First-principles data

r2SCAN+rVV10 predicts that the reaction O-MoCl4* + iPrOH → O-MoCl3(OiPr)* + HCl (co-reactant's ligand exchange; following O-H* + MoCl5 → O-MoCl4* + HCl; the grafted Mo is bonded to one O of the surface) on hydroxylated α-cristobalite SiO2(101) with 4.9 single silanols per nm² (1.63 nm² surface cell) (remark: this method missed its lab check on barriers; the path ends above the lowest product, and the step's own rise may be far lower) has an overall activation energy, largest rise from any state to a later one, with desorption included of 1.30 eV.